Calculated properties

At the level of a collision-limit estimate on PBE0-D3(BJ), the gas-phase reaction Sr(Me-amd)2 → Sr(Me-amd) + Me-amd (Me-amd: N,N'-dimethylacetamidinato) (remark: not checked against measurements) shows an upper-limit estimate of log10(k_∞ / s⁻¹) at T = 200 °C of -21.0, an upper-limit estimate of log10(k_∞ / s⁻¹) at T = 300 °C of -13.8 and an upper-limit estimate of log10(k_∞ / s⁻¹) at T = 400 °C of -8.6.

According to a collision-limit estimate on ωB97M(2)//PBE0-D3(BJ), the gas-phase reaction MnCp(CO)2(NMe3) → MnCp(CO)(NMe3) + CO (remark: not checked against measurements; far from the other functionals; a ground state's spin is unsure) has an upper-limit estimate of log10(k_∞ / s⁻¹) at T = 400 °C of -0.7.

According to a collision-limit estimate on CCSD(T)//PBE0-D3(BJ), the gas-phase reaction InCl3(py) → InCl3 + pyridine (py: pyridine) (remark: not checked against measurements) has an upper-limit estimate of log10(k_∞ / s⁻¹) at T = 200 °C of 2.9.

According to a collision-limit estimate on r2SCAN-D4//PBE0-D3(BJ), the gas-phase reaction Ag(C5Me5) → Ag + C5Me5 (remark: not checked against measurements) has an upper-limit estimate of log10(k_∞ / s⁻¹) at T = 200 °C of 4.1, an upper-limit estimate of log10(k_∞ / s⁻¹) at T = 300 °C of 6.2 and an upper-limit estimate of log10(k_∞ / s⁻¹) at T = 400 °C of 7.7.

At the level of a collision-limit estimate on CCSD(T)//PBE0-D3(BJ), the gas-phase reaction Cu(tfac) → Cu + tfac (tfac: trifluoroacetylacetonato) (remark: not checked against measurements; the program warned about an electronic state) shows an upper-limit estimate of log10(k_∞ / s⁻¹) at T = 200 °C of -23.2, an upper-limit estimate of log10(k_∞ / s⁻¹) at T = 300 °C of -16.1 and an upper-limit estimate of log10(k_∞ / s⁻¹) at T = 400 °C of -11.2.

At the level of a collision-limit estimate on PBE0-D3(BJ), the gas-phase reaction Cr(CO)5(NH3) → Cr(CO)4(NH3) + CO (remark: not checked against measurements) shows an upper-limit estimate of log10(k_∞ / s⁻¹) at T = 200 °C of 0.8, an upper-limit estimate of log10(k_∞ / s⁻¹) at T = 300 °C of 3.9 and an upper-limit estimate of log10(k_∞ / s⁻¹) at T = 400 °C of 6.1.

According to a collision-limit estimate on CCSD(T)//PBE0-D3(BJ), the gas-phase reaction [InMe2F]2 → 2 InMe2F (remark: not checked against measurements) has an upper-limit estimate of log10(k_∞ / s⁻¹) at T = 200 °C of -2.6 and an upper-limit estimate of log10(k_∞ / s⁻¹) at T = 300 °C of 1.1.

According to a collision-limit estimate on r2SCAN-D4//PBE0-D3(BJ), the gas-phase reaction Ti(NiPr2)(OMe)3 → Ti(OMe)3 + NiPr2 (remark: not checked against measurements) has an upper-limit estimate of log10(k_∞ / s⁻¹) at T = 200 °C of -11.5, an upper-limit estimate of log10(k_∞ / s⁻¹) at T = 300 °C of -5.9 and an upper-limit estimate of log10(k_∞ / s⁻¹) at T = 400 °C of -1.9.

According to a collision-limit estimate on ωB97M(2)//PBE0-D3(BJ), the gas-phase reaction AlMeCl2(PMe3) → AlMeCl2 + PMe3 (remark: not checked against measurements) has an upper-limit estimate of log10(k_∞ / s⁻¹) at T = 200 °C of 5.2, an upper-limit estimate of log10(k_∞ / s⁻¹) at T = 300 °C of 7.5 and an upper-limit estimate of log10(k_∞ / s⁻¹) at T = 400 °C of 9.2.

At the level of a collision-limit estimate on PBE0-D3(BJ), the gas-phase reaction AlMeCl2(NCMe) → AlMeCl2 + MeCN (NCMe: acetonitrile) (remark: not checked against measurements) shows an upper-limit estimate of log10(k_∞ / s⁻¹) at T = 200 °C of 6.4, an upper-limit estimate of log10(k_∞ / s⁻¹) at T = 300 °C of 8.4 and an upper-limit estimate of log10(k_∞ / s⁻¹) at T = 400 °C of 9.7.

According to a collision-limit estimate on CCSD(T)//PBE0-D3(BJ), the gas-phase reaction InMeF2 → InMeF + F (remark: not checked against measurements) has an upper-limit estimate of log10(k_∞ / s⁻¹) at T = 200 °C of -33.8, an upper-limit estimate of log10(k_∞ / s⁻¹) at T = 300 °C of -24.9 and an upper-limit estimate of log10(k_∞ / s⁻¹) at T = 400 °C of -18.6.

At the level of a collision-limit estimate on PBE0-D3(BJ), the gas-phase reaction [ZnCl(OMe)]2 → 2 ZnCl(OMe) (remark: not checked against measurements) shows an upper-limit estimate of log10(k_∞ / s⁻¹) at T = 200 °C of -1.3 and an upper-limit estimate of log10(k_∞ / s⁻¹) at T = 300 °C of 2.3.

At the level of a collision-limit estimate on r2SCAN-D4//PBE0-D3(BJ), the gas-phase reaction Ti(C5Me5)H3 → Ti(C5Me5)H2 + H (remark: not checked against measurements; a structure keeps a stray imaginary mode) shows an upper-limit estimate of log10(k_∞ / s⁻¹) at T = 200 °C of -10.7, an upper-limit estimate of log10(k_∞ / s⁻¹) at T = 300 °C of -5.8 and an upper-limit estimate of log10(k_∞ / s⁻¹) at T = 400 °C of -2.4.

At the level of a collision-limit estimate on r2SCAN-D4//PBE0-D3(BJ), the gas-phase reaction AlF3(py) → AlF3 + pyridine (py: pyridine) (remark: not checked against measurements) shows an upper-limit estimate of log10(k_∞ / s⁻¹) at T = 200 °C of -2.1 and an upper-limit estimate of log10(k_∞ / s⁻¹) at T = 300 °C of 1.4.

According to a collision-limit estimate on PBE0-D3(BJ), the gas-phase reaction YMeCl2 → YCl2 + Me (remark: not checked against measurements) has an upper-limit estimate of log10(k_∞ / s⁻¹) at T = 200 °C of -13.6, an upper-limit estimate of log10(k_∞ / s⁻¹) at T = 300 °C of -8.3 and an upper-limit estimate of log10(k_∞ / s⁻¹) at T = 400 °C of -4.5.

At the level of a collision-limit estimate on ωB97M(2)//PBE0-D3(BJ), the gas-phase reaction W(C6H6)2 → W(C6H6) + C6H6 (remark: not checked against measurements; far from the other functionals; a ground state's spin is unsure) shows an upper-limit estimate of log10(k_∞ / s⁻¹) at T = 200 °C of -27.5 and an upper-limit estimate of log10(k_∞ / s⁻¹) at T = 300 °C of -19.3.

According to a collision-limit estimate on ωB97M(2)//PBE0-D3(BJ), the gas-phase reaction [B(SiH3)3]2 → 2 B(SiH3)3 (remark: not checked against measurements) has an upper-limit estimate of log10(k_∞ / s⁻¹) at T = 200 °C of -4.4, an upper-limit estimate of log10(k_∞ / s⁻¹) at T = 300 °C of -0.1 and an upper-limit estimate of log10(k_∞ / s⁻¹) at T = 400 °C of 2.8.

According to a collision-limit estimate on CCSD(T)//PBE0-D3(BJ), the gas-phase reaction LaCp2I → LaCp2 + I (remark: not checked against measurements; a large T1 diagnostic) has an upper-limit estimate of log10(k_∞ / s⁻¹) at T = 200 °C of -27.7, an upper-limit estimate of log10(k_∞ / s⁻¹) at T = 300 °C of -19.9 and an upper-limit estimate of log10(k_∞ / s⁻¹) at T = 400 °C of -14.4.

According to a collision-limit estimate on PBE0-D3(BJ), the gas-phase reaction HfI(OMe)3 → Hf(OMe)3 + I (remark: not checked against measurements) has an upper-limit estimate of log10(k_∞ / s⁻¹) at T = 200 °C of -23.1, an upper-limit estimate of log10(k_∞ / s⁻¹) at T = 300 °C of -15.9 and an upper-limit estimate of log10(k_∞ / s⁻¹) at T = 400 °C of -10.9.

At the level of a collision-limit estimate on r2SCAN-D4//PBE0-D3(BJ), the gas-phase reaction Cu(acac)(PH3) → Cu(acac) + PH3 (acac: acetylacetonato) (remark: not checked against measurements) shows an upper-limit estimate of log10(k_∞ / s⁻¹) at T = 200 °C of -0.7, an upper-limit estimate of log10(k_∞ / s⁻¹) at T = 300 °C of 2.4 and an upper-limit estimate of log10(k_∞ / s⁻¹) at T = 400 °C of 4.6.

At the level of a collision-limit estimate on CCSD(T)//PBE0-D3(BJ), the gas-phase reaction Sr(OAc)2 → Sr(OAc) + OAc (remark: not checked against measurements; the program warned about an electronic state) shows an upper-limit estimate of log10(k_∞ / s⁻¹) at T = 200 °C of -40.1, an upper-limit estimate of log10(k_∞ / s⁻¹) at T = 300 °C of -29.7 and an upper-limit estimate of log10(k_∞ / s⁻¹) at T = 400 °C of -22.4.

According to a collision-limit estimate on r2SCAN-D4//PBE0-D3(BJ), the gas-phase reaction [CaMe2]2 → 2 CaMe2 (remark: not checked against measurements) has an upper-limit estimate of log10(k_∞ / s⁻¹) at T = 200 °C of -5.2, an upper-limit estimate of log10(k_∞ / s⁻¹) at T = 300 °C of -0.9 and an upper-limit estimate of log10(k_∞ / s⁻¹) at T = 400 °C of 2.1.

At the level of a collision-limit estimate on ωB97M(2)//PBE0-D3(BJ), the gas-phase reaction SnPhCl3 → SnCl3 + Ph (remark: not checked against measurements) shows an upper-limit estimate of log10(k_∞ / s⁻¹) at T = 400 °C of -6.1.

At the level of a collision-limit estimate on r2SCAN-D4//PBE0-D3(BJ), the gas-phase reaction Mo(CO)5(NMe3) → Mo(CO)4(NMe3) + CO (remark: not checked against measurements) shows an upper-limit estimate of log10(k_∞ / s⁻¹) at T = 200 °C of 0.7.